First-principles data

Crystal, Symmetry, System, Theory, ΔE_sub [eV]
MgAg2Ga5, Pbam, "Zn substituting for Ga (site 2 of 3), 1 in 20", hybrid DFT (HSE06), -0.06